First-principles data

formula	space group	case	method	remark	result
a single Mo adatom on monolayer WS2	-	-	GGA-PBEsol	the same calculation in r2SCAN+rVV10 missed its lab check on metal adatoms; functionals disagree on its spin	adsorption energy referenced to the isolated gas-phase atom (negative if bound) -1.509 eV
c-In2O3	-	Zn_In, ground-state structure at each charge state q	HSE06 hybrid DFT	not checked against measurements	relaxation volume for q = -1, E_F at the VBM -3.1 Å^3; trace of the relaxation volume tensor for q = -1, E_F at the CBM -9.0 Å^3; linear strain dependence of the formation energy under in-plane biaxial tension on (001), defect charge -1, Fermi level pinned at the valence band edge 34 meV/%; rate of change of the formation energy with uniaxial-stress tensile strain along [110], q = -1, Fermi energy at the valence band edge, lowest value over orientations 8 meV/%; max ∂E_form/∂ε for [110] uniaxial stress, tension positive, maximum taken over orientations, charge state q = -1, ε_F = VBM 15 meV/%
the aqueous equilibrium [Hg(H2O)6]²⁺ + C2O4²⁻ ⇌ [Hg(C2O4)(H2O)3] + 3 H2O	-	ligand, in any protonation state: oxalate	LC-ωPBE-D3(BJ)/SMD//B3LYP-D4 with no outer waters	the same calculation in ωB97M-V/SMD missed its lab check; the method's mean absolute error on like measurements is 8.8 log units	lg K for complex formation at 25 °C 15.6
tetragonal (P42/nmc) ZrO2 with Sn on 12.5% of the cation sites	-	stress-free, one quasi-random Zr28Sn4O64 cell	r2SCAN+rVV10	this method missed its lab check	energy above the polar orthorhombic phase (Pca2_1) 21.1 meV per formula unit
beta-Si3N4	-	C_Si-H_i pair, total magnetic moment 0 μB for q = -1 and 1 μB for q = -2	HSE06 hybrid DFT	it has rearranged away from the named sites; one charge is never the lowest (negative U); one vibration describes it poorly; such values missed their lab check	Huang–Rhys factor in charge state -1, starting from the geometry of charge state -2 22; effective mode energy in charge state -1, one-dimensional -1/-2 configuration coordinate 91 meV; effective mode energy in charge state -2, one-dimensional -1/-2 configuration coordinate 47 meV; free-to-bound emission linewidth at 0 K (hole capture in charge state -2) 0.53 eV
second intermediate (INT2) in Si-N bond cleavage by OH⁻(aq) in silicon nitride represented by the cluster Si(NHSiH3)2(NH2)-NHSiH3	-	3 further explicit waters, etchant at 1 mol/L, associative path; at this point: adduct	B3LYP-D4/C-PCM	-	Si–N(leaving group) distance 2.142 Å; Si-O bond length (entering group) 1.746 Å; ∠(new bond, bond to LG) 177 degrees
amorphous InGaZnO4 with a low mass density of 4.75 g cm⁻³	-	pristine	HSE06 on r2SCAN geometries	such values missed their lab check; a learned potential made the glass	mean size of the quadrupole coupling C_Q of ⁶⁷Zn (highest of 8 quenched samples) 33.1 MHz; scatter (1σ) of the mean size of the quadrupole coupling C_Q of ⁶⁷Zn (over 8 quenched samples) 2.6 MHz; mean size of the quadrupole coupling C_Q of ⁷¹Ga (mean over 8 quenched samples) 18.2 MHz; mean size of the quadrupole coupling C_Q of ⁷¹Ga (lowest of 8 quenched samples) 16.9 MHz; mean size of the quadrupole coupling C_Q of ⁷¹Ga (highest of 8 quenched samples) 19.5 MHz; scatter (1σ) of the mean size of the quadrupole coupling C_Q of ⁷¹Ga (over 8 quenched samples) 0.9 MHz
CH3CH(CH3)CH3(a) → CH3CH(CH2)CH3(a) + H(a) on the Al-terminated (110) face of Al3Ta	-	-	harmonic transition-state theory on RPBE//rev-vdW-DF2	-	300 °C reverse rate constant per site at unit coverages, log10(k/s⁻¹) 3.5; base-10 logarithm of the reactive sticking coefficient at 300 °C -19.5
gaseous ZrF2(NMe2)	-	name: (dimethylamido)difluorozirconium	ωB97M-V without VV10//ωB97X-D3(BJ)	not checked against measurements	mean static electronic polarizability ⟨α⟩ 12.6 Å^3
4H-SiC	P63mc	interstitial C next to interstitial N, 4H polytype, charge 0, spin 1/2, about C1 symmetry, nucleus: Si with 4 C at 1.85 to 1.91 Å, 2.44 Å from the atom with the most spin, mean of 2 alike	HSE06 hybrid DFT	this charge is never the stable one	spin-up minus spin-down electron count in the atom's Voronoi cell 0.032 electrons; s-projected spin magnetization within the atom's PAW sphere 0.005 electrons; p-projected spin magnetization within the atom's PAW sphere 0.007 electrons; d-orbital spin population in the atom's PAW sphere 0.009 electrons
cubic CeO2	-	Na_Ce, using elemental reference phases for the atomic chemical potentials	r2SCAN with HSE06 band edges	not checked against measurements	defect formation enthalpy with the Fermi energy at midgap 9.77 eV; q minimizing the formation energy E_f(q) at E_F = E_g/2 above the VBM -3 e
gaseous WSF2⁻	-	doublet, anion of: difluorosulfidotungsten	ωB97X-D3(BJ)	-	harmonic wave number ν̃ of vibration 1 of 6 in order of increasing energy 120 1/cm; harmonic wave number ν̃ of vibration 2 of 6 in order of increasing energy 135 1/cm; harmonic wave number ν̃ of vibration 3 of 6 in order of increasing energy 160 1/cm; harmonic wave number ν̃ of vibration 4 of 6 in order of increasing energy 540 1/cm; harmonic wave number ν̃ of vibration 5 of 6 in order of increasing energy 575 1/cm; harmonic wave number ν̃ of vibration 6 of 6 in order of increasing energy 614 1/cm
aqueous Ti(OH)3-OTi(OH)3 + HBr reaction (Ti–O cleavage, TiO2 cluster model)	-	3 more waters included explicitly, 1 mol dm⁻³ etchant with its components already associated, metal first takes up the new ligand	B3LYP-D4/C-PCM	this method missed its lab check; the metal has fewer neighbors than in many solids, so may react far more easily than its film; the metal may hold too few waters; ωB97M-V's barriers on metals are below measured ones; forms with a further bridge, which can be much lower, were left out	Gibbs free energy increase at 25 °C between the two points that define the ωB97M-V barrier 56.5 kJ/mol
bare Ru(0001)	-	band of the symmetric Ru-N stretch of N bonded to two C and two Ru (mixed with the motion of the slab's own bonds; one mode per cell) at the reacting site before the step NMe2* + H* → HNMe2 (earlier: HNMe2 dissociates at a bond to H), 1.0 nm² cell	r2SCAN+rVV10	not checked against measurements	absolute IR intensity A per cell (E-field perpendicular to the surface) 1.7 km/mol
the gas-phase dissociation GeHEt⁻ → GeEt + H⁻	-	-	ωB97M-V//ωB97X-D3(BJ)	not checked against measurements	E_diss at 0 K 2.89 eV
aqueous Si(OSiH3)(OH)2-OSiH3 + HF reaction (Si–O cleavage, SiO2 cluster model)	-	2 additional explicit water molecules, 1 M etchant, associative mechanism	ωB97M-V/SMD//B3LYP-D4	this method missed its lab check	relative Gibbs energy of the pre-reactive complex (25 °C, separated reactants as zero) 24.6 kJ/mol; Gibbs free energy of the first transition state (Si-F bond formation and 2 H transfers) relative to the separated reactants at 25 °C 65.0 kJ/mol; free-energy difference at 25 °C (first intermediate, an adduct, minus separated reactants) 49.3 kJ/mol; relative free energy at 25 °C of the adduct formed as the second intermediate, with the sum of the isolated reactants set to zero 41.6 kJ/mol; Gibbs free energy of TS3 (Si-O bond cleavage) relative to the separated reactants at 25 °C 43.3 kJ/mol; Gibbs free energy of the product complex relative to the separated reactants at 25 °C 14.5 kJ/mol